First-principles data

B3LYP-D4/C-PCM run on Si(OH)3-OSiF3 cluster model of SiO2 at the second transition state of silicon–oxygen bond scission by OH⁻ in aqueous medium, 3 further explicit waters, etchant at 1 mol/L, associative path; at this point: Si-O breaks finished: Si–O distance to the leaving group = 2.268 Å, modulus of the imaginary frequency ω_i = 173 1/cm
B3LYP-D4/C-PCM run on fourth transition state in the aqueous cleavage of the Si-O bond of SiF3-OSi(NH2)3 (a cluster model of silicon oxynitride) by OH⁻, 3 further explicit waters, etchant at 1 mol/L, associative path; at this point: H transfer finished: Si–O distance to the leaving group = 1.760 Å, modulus of the imaginary frequency ω_i = 793 1/cm
B3LYP-D4/C-PCM run on intermediate in the aqueous cleavage of the Si-O bond of SiF2-O in the ring SiF2O(SiH2O)2 (a cluster model of strained SiO2) by HF, 3 further explicit waters, etchant at 1 mol/L, associative path; at this point: adduct finished: Si–O distance to the leaving group = 1.684 Å
B3LYP-D4/C-PCM run on intermediate in the aqueous cleavage of the Si-O bond of SiF2-O in the ring SiF2O(SiH2O) (a cluster model of strained SiO2) by F⁻, 3 further explicit waters, etchant at 1 mol/L, associative path; at this point: adduct finished: Si–O distance to the leaving group = 1.833 Å
B3LYP-D4/C-PCM run on second transition state in the aqueous cleavage of the Si-O bond of Si(OH)2-O in the ring Si(OH)2O(Si(OH)2O)2 (a cluster model of strained SiO2) by F⁻, 3 further explicit waters, etchant at 1 mol/L, associative path; at this point: Si-O breaks finished: Si–O distance to the leaving group = 2.298 Å, modulus of the imaginary frequency ω_i = 194 1/cm
B3LYP-D4/C-PCM run on third transition state in the aqueous cleavage of the Si-O bond of SiF3-OAs(OH)2 (a cluster model of arsenic-doped oxide) by HF, 3 further explicit waters, etchant at 1 mol/L, associative path; at this point: H transfer finished: Si–O distance to the leaving group = 1.807 Å, modulus of the imaginary frequency ω_i = 516 1/cm
B3LYP-D4/C-PCM run on first transition state in the aqueous cleavage of the Si-O bond of Si(CH=CH2)(OH)2-OSiH3 (a cluster model of a low-k film or a silane's monolayer) by H3PO4, 3 further explicit waters, etchant at 1 mol/L, associative path; at this point: Si-O forms finished: Si–O distance to the leaving group = 1.706 Å, modulus of the imaginary frequency ω_i = 54 1/cm, d(Si–O) of the forming bond = 2.099 Å, bond angle between the attacking and departing groups = 175 °
B3LYP-D4/C-PCM run on second transition state in the aqueous cleavage of the Si-O bond of Si(OH)3-OSn(OH)3 (a cluster model of a silicate of Sn) by HF, 3 further explicit waters, etchant at 1 mol/L, associative path; at this point: Si-O breaks finished: Si–O distance to the leaving group = 2.284 Å, modulus of the imaginary frequency ω_i = 139 1/cm
B3LYP-D4/C-PCM run on second intermediate in the aqueous cleavage of the Si-O bond of SiF3-OSiH3 (a cluster model of SiO2) by HF with H3PO4, 3 further explicit waters, etchant at 1 mol/L, its parts already together, associative path; at this point: adduct finished: Si–O distance to the leaving group = 1.753 Å
B3LYP-D4/C-PCM run on first transition state in the aqueous cleavage of the Si-O bond of SiF3-OPO(OH)2 (a cluster model of phosphosilicate glass) by HF, 3 further explicit waters, etchant at 1 mol/L, associative path; at this point: Si-F forms and H transfer finished: Si–O distance to the leaving group = 1.611 Å, modulus of the imaginary frequency ω_i = 215 1/cm, d(Si–F) of the forming bond = 2.306 Å, bond angle between the attacking and departing groups = 82 °
B3LYP-D4/C-PCM run on fourth transition state in the aqueous cleavage of the Si-O bond of Si(OH)F2-OSi(OH)3 (a cluster model of SiO2) by water, 3 further explicit waters, in pure water, associative path; at this point: Si-O breaks finished: Si–O distance to the leaving group = 2.238 Å, modulus of the imaginary frequency ω_i = 119 1/cm
B3LYP-D4/C-PCM run on first intermediate in the aqueous cleavage of the Si-O bond of SiF3-OH by water, 3 further explicit waters, in pure water, associative path; at this point: adduct finished: Si–O distance to the leaving group = 1.656 Å
B3LYP-D4/C-PCM run on first intermediate in the aqueous cleavage of the Si-O bond of Si(OSiH3)2(OH)-OSiH3 (a cluster model of SiO2) by HF with H3O⁺, 3 further explicit waters, etchant at 1 mol/L, its parts already together, associative path; at this point: adduct finished: Si–O distance to the leaving group = 1.657 Å, interatomic distance between Si and F in the new bond = 1.735 Å, ∠(new ligand–central atom–leaving group) = 91 °
B3LYP-D4/C-PCM run on second transition state in the aqueous cleavage of the Si-O bond of Si(OH)3-OSiH3 (a cluster model of SiO2) by OH⁻ with N(CH3)4⁺, 3 further explicit waters, etchant at 1 mol/L, its parts already together, associative path; at this point: Si-O breaks finished: Si–O distance to the leaving group = 2.292 Å, modulus of the imaginary frequency ω_i = 197 1/cm
B3LYP-D4/C-PCM run on fourth transition state in the aqueous cleavage of the Si-O bond of SiF2-O in the ring SiF2O(SiH2O)3 (a cluster model of SiO2) by acid hydrolysis with H3O⁺, 3 further explicit waters, etchant at 1 mol/L, associative path; at this point: Si-O breaks finished: Si–O distance to the leaving group = 2.236 Å, modulus of the imaginary frequency ω_i = 151 1/cm
B3LYP-D4/C-PCM run on first intermediate in the aqueous cleavage of the Si-O bond of Si(NHSiH3)(OSiH3)(OH)-OSiH3 (a cluster model of silicon oxynitride) by HF, 3 further explicit waters, etchant at 1 mol/L, associative path; at this point: adduct finished: Si–O distance to the leaving group = 1.797 Å, interatomic distance between Si and F in the new bond = 1.740 Å, ∠(new ligand–central atom–leaving group) = 179 °